DFT results

compound & space group & case & theory & remark & result \\
\hline
(100)-oriented LaNiRhSn2 surface & P4/nmm, No. 129 & 6.6 Å thin film & DFT (r2SCAN) & - & density of electronic states g(E) within roughly 0.2 eV on either side of the Fermi level 0.869 states/eV per atom \\
(001)-oriented LuVO3 perovskite surface & - & 10.3 Å thin film & DFT (r2SCAN) & - & density of electronic states g(E) within roughly 0.2 eV on either side of the Fermi level 0.256 states/eV per atom; DOS spin polarization near E_F 100 %; maximum local spin moment 1.613 μB \\
Y6C2NTe3 & - & thin film exposing the (010) face, thickness ≈ 11 Å, indexed as {11-20} in the underlying hexagonal cell, Se substituted for the outermost Te & DFT (PBEsol) & - & density of electronic states g(E) within roughly 0.2 eV on either side of the Fermi level 0.418 states/eV per atom \\
(11-20)-oriented Cu6Al surface & R-3m, No. 166 & 6.5 Å thin film & hybrid DFT (HSE06) & doubtful & density of electronic states g(E) within roughly 0.2 eV on either side of the Fermi level 0.140 states/eV per atom \\
CoAg2Al2 & R3m & (11-20) surface, 4.2 Å film & hybrid DFT (HSE06) & - & density of electronic states g(E) within roughly 0.2 eV on either side of the Fermi level 0.328 states/eV per atom; DOS spin polarization near E_F 25.39 %; maximum local spin moment 2.181 μB \\
Fe2AlSi & P4/mmm & (110) surface, 11.8 Å film & DFT-LDA & - & density of electronic states g(E) within roughly 0.2 eV on either side of the Fermi level 0.882 states/eV per atom; DOS spin polarization near E_F -37.36 %; maximum local spin moment 1.408 μB \\
ScTeSe4 & C2/m & sheet, 1 layer & r2SCAN+D3(BJ) & - & density of electronic states g(E) within roughly 0.2 eV on either side of the Fermi level 0.511 states/eV per atom \\
(100)-oriented Pt2GeSn surface & Pmmn, No. 59 & 7.9 Å thin film & rVV10 & doubtful & density of electronic states g(E) within roughly 0.2 eV on either side of the Fermi level 0.501 states/eV per atom \\